Simulation summary

With HSE06, we obtain for an In vacancy with added H near the interface of amorphous Al2O3 on amorphous In3GaZn2O8 (2.3 Å into the amorphous In3GaZn2O8 from interface 1) (remark: one site in one model; shallow levels aren't counted; the passivant doesn't stay bonded at the defect; the defect moves or rebonds away from this site; includes a wider rearrangement of the stack; its depth differs with its charge) a thermodynamically stable charge state with E<sub>F</sub> at the valence band maximum of amorphous In<sub>3</sub>GaZn<sub>2</sub>O<sub>8</sub> of 3 e and a most stable charge state when E<sub>F</sub> lies at the CBM of a-In<sub>3</sub>GaZn<sub>2</sub>O<sub>8</sub> of -2 e.
Calculations on O vacancy near the amorphous HfO<sub>2</sub>/amorphous In<sub>3</sub>GaZn<sub>2</sub>O<sub>8</sub> interface (0.4 Å into the amorphous HfO2 from interface 1, at a site bonded to 2 Hf + 1 In + 1 Zn) with TASK (remark: one site in one model; shallow levels aren't counted; includes a wider rearrangement of the stack; a lower structure may be missing) yield a thermodynamically stable charge state with E<sub>F</sub> at the valence band maximum of amorphous In<sub>3</sub>GaZn<sub>2</sub>O<sub>8</sub> of 2 e and a most stable charge state when E<sub>F</sub> lies at the CBM of a-In<sub>3</sub>GaZn<sub>2</sub>O<sub>8</sub> of 0.00 e.